HSE06 gives the point defect Si_Te in zinc-blende ZnTe (defect charge of -2) (remark: its small supercell probably lowers the symmetry) a distance from Si to Zn (the 4 nearest Zn) of 2.34 Å and a stretching force constant between Si and Zn (the 4 nearest Zn) of 7.2 eV/Å².
rev-vdW-DF2 gives one rhodium atom incorporated on the silicon sublattice of CoSi at 4.4 Å below the Co/Si-terminated (100) face (remark: this method missed its lab check on pure metals; the clean slab may be magnetic) a substitution energy (Rh taken from solid Rh, Si returned to solid Si) of 2.16 eV.
r2SCAN+rVV10 predicts that In_4 on hydroxylated m-HfO2(-111) (2.3 terminal and 2.3 bridging OH groups per nm²) (adsorption only, no surface reaction) (remark: this method missed its lab check) has an energy of the heaped or upright form less the flat-lying form of -0.02 eV.
r2SCAN predicts that the recoil ejection of TiF from the surface of initially clean TiN(100) with 22.4 F atoms added per nm² (outward momentum normal to the surface imparted to the entire TiF moiety, attached via 5 Ti–N bonds with its Ti lying 1.77 Å beneath the topmost atom, 0.71 nm² simulation cell, 0 K) has a mean length of its Ti-N bonds to the surface (before the kick) of 2.15 Å, a Ti-F bond length within the group (before the kick) of 1.76 Å, a total Bader charge of the group (before the kick) of 1.49 e, a Bader charge of the kicked Ti (before the kick) of 2.06 e and a mean Bader charge of the N bonded to it (before the kick) of -1.59 e.
PBEsol gives tungsten atoms randomly occupying aluminum lattice sites in Al in Fm-3m, No. 225 (2.9 for every 100 atomic sites of the perfect crystal) a shortest distance from W to the nearest W of 2.72 Å, a shortest distance from W to the nearest Al of 2.68 Å and a shortest distance from Al to the nearest Al of 2.67 Å.
r2SCAN gives interstitial Cu in RhSi in Pnma a Bader charge of Cu of -0.51 e, a magnetic moment of Cu of 0 μB, a relaxation volume of 13.0 Å³, a shortest Cu-Si distance of 2.14 Å and a shortest Cu-Rh distance of 2.47 Å.
rev-vdW-DF2 predicts that the band of the in-plane vibration of H bonded to three Rh (the lower in wavenumber of 2 such; one mode per cell) at the reacting site after the step H2O → OH* + H* (H2O dissociates at a bond to H) on pristine Rh(111) (simulation cell of 1.0 nm²) (remark: such values missed their lab check in r2SCAN+rVV10; the product may have lower forms) has a harmonic wavenumber of 714 cm-1.
r2SCAN+rVV10 gives the reaction WF6 → WF5* + F* (dissociative adsorption) on monolayer MoS2, with one top S in 16 missing (surface supercell of 1.40 nm²) (remark: this method missed its lab check on barriers; the saddle covers only part of the step) an activation barrier (from the adsorbed state) of 1.05 eV, a transition-state energy (relative to the separated reactants) of 0.72 eV, a reverse barrier of 0.47 eV and an overall barrier (largest rise from any state to a later one) of 1.05 eV.
r2SCAN+rVV10 gives the reaction Hf-O + HBr → Hf-Br + H-O of one molecule with one Hf-O bond in Hf2Si2O5N2 with an amorphous structure (at one 2.02 Å bond picked for a low transition state, with the attacked Hf bonded to 3 O and 2 N, and the leaving O to 1 Si and 1 Hf at an angle of 104° to the bond) (remark: this method missed its lab check on reaction energies; a learned potential made the glass; the search is unsure in glasses with a metal; the attacked bond doesn't fully break) a free energy of reaction (each gas at 1 bar, 25 °C) of 0.69 eV, a free energy of reaction (each gas at 1 bar, 400 °C) of 1.28 eV and a free energy of reaction (each gas at 1 bar, 900 °C) of 2.03 eV.
rev-vdW-DF2//r2SCAN+rVV10 predicts that TaCl5 adsorbed on fluorinated rutile TiO2(110), with 5.2 terminal F and 5.2 bridging F per nm² (coverage 0.87 per nm², intact) (remark: not checked against measurements; depends on the slab's thickness; the surface is metastable, as it has a lower form) has an adsorption energy (negative if bound) of -0.48 eV.
LAK on r2SCAN geometries gives an O atom (bonded to 3 Ga; 2.65 Å from the defect) at an O vacancy holding one H (charge -1; as H on metal; the missing O was bonded to 3 Ga; nearest metals Ga at 1.9 Å, Ga at 1.9 Å, Ga at 2.0 Å, Ga at 2.6 Å and Ga at 3.2 Å) in glassy Ga2O3 (remark: such values missed their lab check; a learned potential made the glass; metals trap two of the electrons) a quadrupole coupling C_Q of ¹⁷O of 3.60 MHz.
r2SCAN with HSE06 band edges gives the point defect Ni_Ce in ceria (CeO2) (under the most favourable growth conditions for the dopant, Δμ_Ni = -1.31 eV and Δμ_Ce = -8.97 eV relative to the elemental phases) (remark: an unsure finite-size correction; not checked against measurements) a formation energy with Fermi level at valence band top (charge +6) of -2.37 eV.
HSE06+D3(BJ)//r2SCAN+rVV10 gives a 6-atom Bi cluster on hydroxylated α-Al2O3(0001), with 15.3 bridging OH per nm² (unreacted with the surface) (remark: the same calculation in r2SCAN+rVV10 missed its lab check; the flat form isn't level) an energy of the heaped or upright form less the flat-lying form of -1.60 eV.
HSE06 on r2SCAN geometries gives a Ga atom (bonded to 5 O; 2.74 Å from the defect) at interstitial H (charge +1; as a hydroxyl; nearest metals In at 2.5 Å, In at 2.7 Å, Ga at 2.7 Å, In at 2.7 Å and In at 2.9 Å) in amorphous In-Ga oxide (In:Ga = 2:1) (remark: such values missed their lab check; a learned potential made the glass) a quadrupole coupling C_Q of ⁷¹Ga of -11.9 MHz.
HSE06 predicts that a Si vacancy near the interface of pseudomorphic Si0.5Ge0.5 on Si(001) (7.5 Å into the Si from interface 1, at a site bonded to 4 Si) (remark: one site in one model; one charge is only metastable; this method missed its lab check) has a vertical level above valence band of Si0.5Ge0.5 (charge +1 to 0) of -0.19 eV, a relaxation energy after the vertical transition (charge +1 to 0) of 0.17 eV and a mass-weighted displacement ΔQ between the charge states (+1/0) of 5.6 amu^½ Å.
DLPNO-CCSD(T)/CBS//B3LYP-D4 plus ωB97M-V/SMD solvation gives Si–N bond cleavage by aqueous HF2⁻ in the silicon nitride cluster model SiF3-NHSiH3 (2 extra explicit H2O, [etchant] = 1 M, associative pathway) (remark: this method missed its lab check; in ωB97M-V/SMD it lies below a neighboring minimum, so is no barrier from that side) a Gibbs energy of the second transition state relative to the separated reactants (H transfer, 25 °C) of -3.7 kJ/mol and a Gibbs energy of the third transition state relative to the separated reactants (Si-O forms and H transfer, 25 °C) of -1.3 kJ/mol.
RPBE on r2SCAN geometries predicts that the recoil ejection of Ru from the surface of pristine Ru(10-10) (kick along the outward normal to Ru, 10 Ru-Ru bonds to the surface, 0.68 Å below the highest atom, 0.92 nm² cell at 0 K) (remark: the same calculation in r2SCAN missed its lab check on differences between elements' cohesive energies) has a frozen-atom removal energy (to take neutral Ru far away with every atom frozen) of 7.50 eV.
BEEF-vdW on rescaled rev-vdW-DF2 geometries gives Sc in place of one Mo atom 1.5 Å below the Si-terminated Mo3Si(110) surface (remark: the same calculation in rev-vdW-DF2 missed its lab check on pure metals) a substitution energy (Sc taken from solid Sc, Mo returned to solid Mo) of -0.04 eV and a segregation energy (from the like site 4.1 Å deep, negative if this site is favored) of -0.02 eV.
RPBE + defect scattering theory gives interstitial N next to a vacancy of Al in Al2La in Fd-3m (remark: not checked against measurements) a residual resistivity in the dilute limit of 43.5 μΩ cm per at.%.
PBEsol on HSE06 geometries predicts that N on O's site next to N on O's site in Si2N2O in Cmc21 (charge -1, spin 1/2, about Cs symmetry, nucleus: Si with 1 O at 1.62 Å and 3 N at 1.72 Å, 4.17 Å from the atom with the most spin, mean of 2 alike) (remark: this charge is never the stable one) has a net spin on the atom (in its Voronoi cell) of 0.004 electrons.
transition-state theory with Eckart tunneling on ωB97M-V//ωB97X-D3(BJ) gives the gas-phase abstraction Mo((CH3)3CN)2(N(CH3)2)2 + CH3 → Mo(CH3C(CH2)(CH3)N)((CH3)3CN)(N(CH3)2)2 + CH4 (remark: not checked against measurements) a log10 of the reaction probability per collision (100 °C, high-pressure limit) of -10.3, a log10 of the reaction probability per collision (200 °C, high-pressure limit) of -9.3, a log10 of the reaction probability per collision (300 °C, high-pressure limit) of -8.5 and a log10 of the reaction probability per collision (400 °C, high-pressure limit) of -7.9.
rev-vdW-DF2 gives an ordered monolayer of the phosphonic acid C4H11O3P (R-PO(OH)2 → RPO3H* + H*, R = butyl, H* on a surface anion) on bare RuO2(110) surface (3.4 × 10¹⁴ molecules/cm², 2 per cell) (remark: this kind of calculation missed its lab check; r2SCAN+rVV10's magnetism here may be an artefact; such tilts were far too large; a proton has passed between the heads, so the equation gives their average form; without spin, though the layer may be magnetic) a mean tilt of the tails from the surface normal of 59.5 degrees.
HSE06 predicts that chlorine incorporated in place of oxygen in an amorphous In-Zn-O network (In-to-Zn ratio of 1 to 5) (O site originally coordinated by three In at 2.04, 2.08 and 2.13 Å, Fermi level at the CBM, relative to ½Cl2 and ½O2) (remark: a learned potential made the glass; not checked against measurements; one site in one model; the ion has left its site, so it's more like an interstitial near a neutral vacancy) has a formation energy (charge -1) of 1.93 eV.
LAK on r2SCAN geometries predicts that a Zn atom (neighbours O at 1.95, 1.97, 2.03 and 2.07 Å; nearest metal Zn at 2.88 Å; 2.66 Å from the defect) at interstitial H (charge +1; as a hydroxyl; nearest metals In at 2.6 Å, Zn at 2.7 Å, In at 2.7 Å, Ga at 2.7 Å and In at 3.0 Å) in a-In–Ga–Zn–O with cation ratio In:Ga:Zn = 2:1:2 (remark: such values missed their lab check; a learned potential made the glass) has a quadrupole coupling C_Q of ⁶⁷Zn of 31.5 MHz and a field-gradient asymmetry η of 0.65.